DFT results

formula	symmetry	case	expt.	functional	result
SrGe2Te3	P-3m1, trigonal	-	-	optB88-vdW	volume 31.5 Å³/atom
HfTiO4	I41md, tetragonal	-	HfTiO4 (orthorhombic, Pbcn): refractive index = 2.08 (film, at 550 nm, as deposited, XPS Hf:Ti 0.48:0.52)	PBEsol	lowest optical phonon at the zone centre (negative if imaginary) 63.79 cm⁻¹; mean electronic relative permittivity 6.193; long-wavelength refractive index (mean over directions) 2.489; birefringence (extraordinary less ordinary index) 0.172
rock-salt TiN	Fm-3m, cubic	+1% biaxial strain in the (001) plane	unstrained TiN (Fm-3m): plasma energy = 7 eV	optPBE-vdW	density of states within about 0.2 eV of the Fermi level 0.449 states/eV per atom; mean Fermi velocity 6.639 10⁵ m/s; Drude plasma energy (mean over directions) 7.391 eV; Drude plasma energy (in the basal plane) 7.343 eV; Drude plasma energy (along c) 7.487 eV; resistivity times mean free path, ρλ (mean over directions) 6.195 10⁻¹⁶ Ω m²
BaPd4O8	R-3m	-	-	PBEsol	formation energy -0.81 eV/atom